1. bare Mo(110) slab, surface Mo atom (bonded to 10 Mo, and to Cl of the adsorbate; level with the adsorbate-free surface's top heavy atom; one of 3 alike) beside reacted HCl (split into Cl (on Mo) and H (on Mo)), coverage 0.89 × 10¹⁴ cm⁻²: PBEsol ΔSCF on r2SCAN+rVV10 geometries (remark: other products may be lower) core-level Mo 3d5/2 binding energy (from the Fermi level, calibrated to one measured line) 227.73 eV, core-level Mo 3d5/2 binding-energy shift (relative to the substrate's own line) -0.16 eV